DFT results

1. Cs2CeY2S6 [C2/m]: r²SCAN+rVV10 occupation n_5p per Cs atom 6.0, Cs 5p-band center vs. VBM (occupied states) -7.47 eV, occupation n_5d per Ce atom 2.1, occupation n_4f per Ce atom 1.0, Ce 4f-band center vs. VBM (occupied states) -0.45 eV, occupation n_4d per Y atom 1.7
2. Rb2KInBr6 [P2_1/c, monoclinic]: r²SCAN+rVV10 occupation n_5p per In atom 1.5, occupation n_4p per Br atom 5.6, Br 4p-band center vs. VBM (occupied states) -0.82 eV
3. FeNiRh2 [I-4m2, tetragonal]: r²SCAN occupation n_3d per Fe atom 6.5, occupied Fe 3d band centre relative to EF -3.33 eV, occupation n_3d per Ni atom 8.7, occupied Ni 3d band centre relative to EF -1.97 eV, occupation n_4d per Rh atom 8.3, occupied Rh 4d band centre relative to EF -2.85 eV
4. CaZn13 [Fm-3c]: r²SCAN occupation n_3d per Zn atom 10, occupied Zn 3d band centre relative to EF -8.14 eV
5. La8RuAl2 [C2/m, monoclinic]: r²SCAN occupation n_3p per Al atom 2.1, occupied Al 3p band centre relative to EF -1.29 eV
6. CaNiNpO6 [C2/c, monoclinic]: r²SCAN+U occupation n_3d per Ni atom 8.0, Ni 3d-band center vs. VBM (occupied states) -3.39 eV, occupation n_6d per Np atom 1.7, Np 6d-band center vs. VBM (occupied states) -3.90 eV, occupation n_5f per Np atom 3.5, Np 5f-band center vs. VBM (occupied states) -2.23 eV
7. Ba2GdCmO6 [Fm-3m, cubic]: r²SCAN number of electrons in occupied 6d states per curium atom 1.5, occupied Cm 6d band center relative to the Fermi level -3.74 eV, number of electrons in occupied 5f states per curium atom 6.8, occupied Cm 5f band center relative to the Fermi level -2.49 eV, occupation n_2p per O atom 4.9, occupied O 2p band centre relative to EF -2.84 eV
8. Mo2Al13 [P-1, triclinic]: r²SCAN occupation n_4d per Mo atom 5.8, occupied Mo 4d band centre relative to EF -2.11 eV, occupation n_3p per Al atom 2.1, occupied Al 3p band centre relative to EF -4.21 eV
9. Ti5O9 [P1, triclinic]: r²SCAN+U occupation n_3d per Ti atom 2.0, Ti 3d-band center vs. VBM (occupied states) -5.12 eV, occupation n_2p per O atom 4.9, O 2p-band center vs. VBM (occupied states) -5.20 eV
10. Y2Pd4CuP3 [P-4m2, tetragonal]: r²SCAN occupation n_4d per Y atom 2.1, occupied Y 4d band centre relative to EF -2.91 eV, occupation n_4d per Pd atom 9.2, occupied Pd 4d band centre relative to EF -3.98 eV, occupation n_3d per Cu atom 9.8, occupied Cu 3d band centre relative to EF -2.83 eV
11. caesium silver iron chloride double perovskite: r²SCAN+U+rVV10 occupation n_3p per Cl atom 5.6, Cl 3p-band center vs. VBM (occupied states) -2.49 eV
12. ordered Rb0.5K1.5TeO3 [P-3, trigonal]: r²SCAN occupation n_5p per Te atom 2.1, Te 5p-band center vs. VBM (occupied states) -3.52 eV, occupation n_2p per O atom 5.1, O 2p-band center vs. VBM (occupied states) -1.60 eV
13. CuScSnS3 [Pnma, orthorhombic]: r²SCAN occupation n_3p per S atom 4.8, S 3p-band center vs. VBM (occupied states) -3.24 eV
14. La2CoAgIn [P4/mmm, tetragonal]: r²SCAN occupation n_5d per La atom 2.2, occupied La 5d band centre relative to EF -2.22 eV, occupation n_4f per La atom 0.2, occupied La 4f band centre relative to EF -1.65 eV, occupation n_3d per Co atom 8.0, occupied Co 3d band centre relative to EF -2.25 eV
15. Ba2PdPt3Bi4 [P-4m2, tetragonal]: r²SCAN+rVV10 occupation n_6s per Bi atom 1.8, occupied Bi 6s band centre relative to EF -11.23 eV, occupation n_6p per Bi atom 3.5, occupied Bi 6p band centre relative to EF -3.29 eV
16. cubic perovskite cesium strontium trifluoride: r²SCAN occupation n_5p per Cs atom 5.9, Cs 5p-band center vs. VBM (occupied states) -4.83 eV, occupation n_2p per F atom 5.8, F 2p-band center vs. VBM (occupied states) -0.46 eV